Computed values

A neutral vacant iridium site (Va_Ir) in tetragonal IrRu₂Si₃ in P4/mmm (24-atom supercell, referenced to the pure elements) was studied in optB88-vdW (remark: doubtful: it includes the strain energy of another functional's geometry), where its defect formation energy equals -0.20 eV.